NbPtS₂Se₂ [Pm]
functional: TPSS
theoretical energy gap: 0.00 eV